| formula | symmetry | method | result |
|---|---|---|---|
| Ta3AgO8 | P2_1/c, no. 14 | r²SCAN shifted to the HSE06 gap | refractive index at long wavelengths 2.17; electronic permittivity 4.72; refractive index at 589 nm 2.24; birefringence at long wavelengths 0.073; birefringence at 589 nm 0.085; Abbe number 25 |
| Pt2CsSe3 | R-3m, no. 166 | r²SCAN+rVV10 shifted to the HSE06 gap | refractive index at long wavelengths 2.90; electronic permittivity 8.42; refractive index at 589 nm 3.86; birefringence at long wavelengths 0.623; birefringence at 589 nm 1.635; onset of direct absorption at 1 per μm 1.84 eV |
| NH4KI2 | I4_1/amd, no. 141 | r²SCAN shifted to the HSE06 gap + SOC | refractive index at long wavelengths 1.71; electronic permittivity 2.93; refractive index at 589 nm 1.75; birefringence at long wavelengths 0.012; birefringence at 589 nm 0.012; Abbe number 25 |
| ZnCdO2 | Pc, no. 7 | r²SCAN shifted to the HSE06 gap | refractive index at long wavelengths 2.20; electronic permittivity 4.84; refractive index at 589 nm 2.35; birefringence at long wavelengths 0.017; birefringence at 589 nm 0.223; onset of direct absorption at 1 per μm 1.51 eV |
| PdTiLa2As2O2 | P-4m2, no. 115 | r²SCAN shifted to the HSE06 gap | refractive index at long wavelengths 3.32; electronic permittivity 11.0; refractive index at 589 nm 3.00; birefringence at long wavelengths 0.673; birefringence at 589 nm 0.185; onset of direct absorption at 1 per μm 0.98 eV |
| LaBi5O9 | Cm | r²SCAN shifted to the HSE06 gap | refractive index at long wavelengths 2.35; electronic permittivity 5.53; refractive index at 589 nm 2.48; birefringence at long wavelengths 0.070; birefringence at 589 nm 0.089; onset of direct absorption at 1 per μm 2.78 eV |
| Li3Y2TiS6 | C2/m | r²SCAN shifted to the HSE06 gap | refractive index at long wavelengths 2.32; electronic permittivity 5.40; refractive index at 589 nm 2.46; birefringence at long wavelengths 0.145; birefringence at 589 nm 0.225; onset of direct absorption at 1 per μm 2.21 eV |
| GdO2H2Cl | P2_1/m, no. 11 | r²SCAN shifted to the HSE06 gap | refractive index at long wavelengths 1.80; electronic permittivity 3.24; refractive index at 589 nm 1.82; birefringence at long wavelengths 0.039; birefringence at 589 nm 0.041; Abbe number 58 |
| UPb2AgS5 | Cmc2_1, no. 36 | r²SCAN+rVV10 shifted to the HSE06 gap | refractive index at long wavelengths 2.94; electronic permittivity 8.63; refractive index at 589 nm 3.40; birefringence at long wavelengths 0.288; birefringence at 589 nm 0.480; onset of direct absorption at 1 per μm 1.85 eV |
| CdK2Si | Cmcm, no. 63 | r²SCAN shifted to the HSE06 gap | refractive index at long wavelengths 3.14; electronic permittivity 9.84; refractive index at 589 nm 4.32; birefringence at long wavelengths 0.627; birefringence at 589 nm 1.391; onset of direct absorption at 1 per μm 0.83 eV |
| Be4H7Cl | Pmn2_1, no. 31 | r²SCAN shifted to the HSE06 gap | refractive index at long wavelengths 1.70; electronic permittivity 2.87; refractive index at 589 nm 1.72; birefringence at long wavelengths 0.023; birefringence at 589 nm 0.025; Abbe number 43 |
| SnGaAgSe4 | I-4, no. 82 | r²SCAN+rVV10 shifted to the HSE06 gap | refractive index at long wavelengths 2.73; electronic permittivity 7.46; refractive index at 589 nm 3.14; birefringence at long wavelengths 0.042; birefringence at 589 nm 0.005; onset of direct absorption at 1 per μm 1.78 eV |
| Au2K2Rb2O | Immm, no. 71 | r²SCAN shifted to the HSE06 gap | refractive index at long wavelengths 2.09; electronic permittivity 4.38; refractive index at 589 nm 2.48; birefringence at long wavelengths 0.045; birefringence at 589 nm 0.260; onset of direct absorption at 1 per μm 1.95 eV |
| Rb3SbS3 | P2_13, no. 198 | r²SCAN+rVV10 shifted to the HSE06 gap | refractive index at long wavelengths 1.99; electronic permittivity 3.98; refractive index at 589 nm 2.09; Abbe number 13; onset of direct absorption at 1 per μm 3.66 eV; computed onset above band gap 0.09 eV |
| LiTeO2Cl | P2_1/m, no. 11 | r²SCAN+rVV10 shifted to the HSE06 gap | refractive index at long wavelengths 2.02; electronic permittivity 4.10; refractive index at 589 nm 2.10; birefringence at long wavelengths 0.270; birefringence at 589 nm 0.317; Abbe number 20 |
| Fe2Cs7O8 | P2_1/c, no. 14 | r²SCAN+U shifted to the HSE06 gap | refractive index at long wavelengths 1.91; electronic permittivity 3.66; refractive index at 589 nm 2.02; birefringence at long wavelengths 0.079; birefringence at 589 nm 0.201; onset of direct absorption at 1 per μm 1.57 eV |
| OsCsC3O3Cl3 | P2_1/c, no. 14 | r²SCAN shifted to the HSE06 gap | refractive index at long wavelengths 1.76; electronic permittivity 3.09; refractive index at 589 nm 1.80; birefringence at long wavelengths 0.035; birefringence at 589 nm 0.042; Abbe number 27 |
| Na3YP2O8 | C2/m, no. 12 | r²SCAN shifted to the HSE06 gap | refractive index at long wavelengths 1.60; electronic permittivity 2.56; refractive index at 589 nm 1.61; birefringence at long wavelengths 0.020; birefringence at 589 nm 0.021; Abbe number 69 |
| Ag2HgSiTeS3 | Cm | r²SCAN+rVV10 shifted to the HSE06 gap | refractive index at long wavelengths 2.72; electronic permittivity 7.42; refractive index at 589 nm 3.03; birefringence at long wavelengths 0.171; birefringence at 589 nm 0.395; onset of direct absorption at 1 per μm 1.62 eV |
| ThSrN2 | P6_3/mmc, no. 194 | r²SCAN shifted to the HSE06 gap | refractive index at long wavelengths 2.53; electronic permittivity 6.41; refractive index at 589 nm 2.87; birefringence at long wavelengths 0.101; birefringence at 589 nm 0.138; onset of direct absorption at 1 per μm 2.01 eV |
| ReF6 | Pnma | r²SCAN+rVV10 shifted to the HSE06 gap | refractive index at long wavelengths 1.75; electronic permittivity 3.06; refractive index at 589 nm 1.30; birefringence at long wavelengths 0.054; birefringence at 589 nm 0.377; onset of direct absorption at 1 per μm 1.83 eV |
| C18H20N4O8 | P-1, no. 2 | r²SCAN+rVV10 shifted to the HSE06 gap | refractive index at long wavelengths 1.75; electronic permittivity 3.06; refractive index at 589 nm 1.80; birefringence at long wavelengths 0.353; birefringence at 589 nm 0.397; Abbe number 19 |
| KH4F5 | I41/a | r²SCAN shifted to the HSE06 gap | refractive index at long wavelengths 1.29; electronic permittivity 1.67; refractive index at 589 nm 1.30; birefringence at long wavelengths 0.005; birefringence at 589 nm 0.005; Abbe number 130 |
| Y3Ca3N5 | P-1, no. 2 | r²SCAN shifted to the HSE06 gap | refractive index at long wavelengths 2.71; electronic permittivity 7.36; refractive index at 589 nm 2.90; birefringence at long wavelengths 0.088; birefringence at 589 nm 0.498; onset of direct absorption at 1 per μm 0.79 eV |
| TiTl2CsBr6 | C2/m, no. 12 | r²SCAN+U+rVV10 shifted to the HSE06 gap | refractive index at long wavelengths 1.94; electronic permittivity 3.77; refractive index at 589 nm 2.01; birefringence at long wavelengths 0.040; birefringence at 589 nm 0.054; onset of direct absorption at 1 per μm 3.72 eV |
| VIn2Br6 | R3, no. 146 | r²SCAN+U+rVV10 shifted to the HSE06 gap | refractive index at long wavelengths 1.99; electronic permittivity 3.98; refractive index at 589 nm 2.11; birefringence at long wavelengths 0.038; birefringence at 589 nm 0.016; onset of direct absorption at 1 per μm 2.68 eV |
| MgRbCs2I5 | Immm, no. 71 | r²SCAN+rVV10 shifted to the HSE06 gap | refractive index at long wavelengths 1.81; electronic permittivity 3.27; refractive index at 589 nm 1.86; birefringence at long wavelengths 0.016; birefringence at 589 nm 0.017; Abbe number 24 |
| ErPm2Li3Se6 | C2/m, no. 12 | r²SCAN shifted to the HSE06 gap | refractive index at long wavelengths 2.48; electronic permittivity 6.17; refractive index at 589 nm 2.67; birefringence at long wavelengths 0.113; birefringence at 589 nm 0.153; onset of direct absorption at 1 per μm 3.30 eV |
| TlKI2 | R-3m, no. 166 | r²SCAN shifted to the HSE06 gap + SOC | refractive index at long wavelengths 2.04; electronic permittivity 4.17; refractive index at 589 nm 2.15; birefringence at long wavelengths 0.001; birefringence at 589 nm 0.006; Abbe number 13 |
| Ag3CuS2 | R-3m | r²SCAN+rVV10 shifted to the HSE06 gap | refractive index at long wavelengths 2.38; electronic permittivity 5.65; refractive index at 589 nm 2.54; birefringence at long wavelengths 0.027; birefringence at 589 nm 0.057; onset of direct absorption at 1 per μm 2.96 eV |
| V2CaRb2O7 | P2_1/c, no. 14 | r²SCAN shifted to the HSE06 gap | refractive index at long wavelengths 1.80; electronic permittivity 3.25; refractive index at 589 nm 1.84; birefringence at long wavelengths 0.082; birefringence at 589 nm 0.087; Abbe number 29 |
| TlBiF4 | P21/m | r²SCAN shifted to the HSE06 gap | refractive index at long wavelengths 1.91; electronic permittivity 3.65; refractive index at 589 nm 1.96; birefringence at long wavelengths 0.096; birefringence at 589 nm 0.115; Abbe number 27 |